crystal & space group & case & functional & remark & result \\
\hline
NbMoS2Se2 & - & Te substituting for S (next to 1 Mo and 2 Nb) in a sheet, 1 in 12 & HSE06 & - & density of electronic states g(E) within roughly 0.4 eV on either side of the Fermi level 0.260 states/eV per atom \\
Ga3InN4 & I-42m & (100) facet, 4.6 Å slab & PBEsol & - & CBM depth below vacuum 4.13 eV \\
Ni6Fe & I4/mmm & Ni-site Li (site 3 of 3), Li doping level: 8.33% & PBEsol & - & density of electronic states g(E) within roughly 0.4 eV on either side of the Fermi level 1.261 states/eV per atom; spin polarization around the Fermi energy -49.20 %; net μ_spin per cell 11.55 μB; maximum spin magnetic moment on a single atom 2.603 μB \\
In2Au5 & C2/c & (001) facet, 3.8 Å slab & SevenNet-0 (machine-learned potential) & - & γ_surf 0.47 J m-2 \\
Zn4Cu4Hf & I4/mmm & (100) facet, 8.4 Å slab & PET-MAD-S 1.6 (machine-learned potential) & - & γ_surf 1.63 J m-2 \\
CuNi & P6_3/mmc & (10-10) facet, 8.6 Å slab & PBEsol & - & density of electronic states g(E) within roughly 0.2 eV on either side of the Fermi level 1.076 states/eV per atom; spin polarization around the Fermi energy -48.36 %; maximum spin magnetic moment on a single atom 0.478 μB \\
Y2Ni2Te & P-6m2 & neutral Ni interstitial, 35-atom cell, from the pure elements & r²SCAN & - & formation enthalpy 0.59 eV \\
Nb2WSiGe & Pmc21 & - & rev-vdW-DF2 & - & density of electronic states g(E) within roughly 0.4 eV on either side of the Fermi level 0.595 states/eV per atom \\
Nb2Te3 & P2_1/m & neutral Nb vacancy defect (8-fold site), 30-atom simulation cell & HSE12s & - & density of electronic states g(E) within roughly 0.4 eV on either side of the Fermi level 0.387 states/eV per atom \\
NbZr3C2N2 & R-3m & Nb-site Mo, 1 out of 4 & PBEsol+DMFT & - & maximum dynamically screened moment of a d shell in the paramagnetic state 0.125 μB; largest instantaneous d-electron local moment 1.750 μB \\
NbHf2S3Te3 & P3m1 & neutral Hf self-interstitial, 36-atom simulation cell & rVV10 & - & density of electronic states g(E) within roughly 0.4 eV on either side of the Fermi level 0.367 states/eV per atom \\
Ru5Sc6Ge & Immm & (001) facet, 20.2 Å slab & HSE06 & - & calculated E_g 0.00 eV \\
La4Ca3 & - & (101) slab, ≈11-Å-thick layer, film plane {771} in the underlying cubic frame, outermost Ca exchanged for Li & BLYP & - & density of electronic states g(E) within roughly 0.2 eV on either side of the Fermi level 1.391 states/eV per atom \\
ZrMnPt2 & I4/mmm & neutral Zr vacancy, 32-atom cell, from the pure elements & r²SCAN & - & formation enthalpy 2.83 eV \\
Ga2Au & Fm-3m & (111) facet, 14.0 Å slab & PBEsol & - & γ_surf 0.80 J m-2 \\
fluorite-type PtSn2 & Fm-3m & (311) surface, 3.9 Å film & r²SCAN+rVV10 & - & work function φ 4.33 eV \\
SiTe & C2 & freestanding sheet, 2-layer slab & rVV10 & - & cleaving energy 0.35 J m-2 \\
CdPb2SeTe2 & P3m1 & (11-20) facet, 4.4 Å slab & WC & - & ionization potential 4.89 eV \\
Ag2Y3La & P4/mmm & - & MACE-MPA-0 (machine-learned potential) & - & lowest q = 0 optical phonon frequency ν_opt (minus sign if imaginary) 47.17 1/cm \\
Al9Ni5Co & R3 & - & PET-OMat-S (machine-learned potential) & - & polycrystalline shear modulus in the Voigt-Reuss-Hill approximation 80.74 GPa; E_VRH 201.4 GPa; maximum zone-centre phonon frequency ω_max of the modelled cell 392.4 1/cm; mixing enthalpy with respect to P-3m1 Co2Al3 and P-3m1 Ni2Al3 -3.242 meV per atom; polycrystalline Poisson's ratio ν (Hill average) 0.247; v_L (polycrystal) 7.091 km/s \\
SrBa & Fd-3m & (311) facet, 11.5 Å slab & HSE06 & - & calculated E_g 0.00 eV \\
Ca3Ag2 & P4/mbm & (100) surface, 4.0 Å film & r²SCAN & - & work function φ 2.74 eV \\
PdPt2Y & P4/mmm & Pt-site Al, 1 out of 16 & HSE06 & - & density of electronic states g(E) within roughly 0.4 eV on either side of the Fermi level 0.293 states/eV per atom \\
D024 Pt3Ti & - & Pt-site Cd (site 1 of 2), 1 out of 24 & MS0 & doubtful: it includes the strain energy of another functional's geometry & substitution energy 1.54 eV \\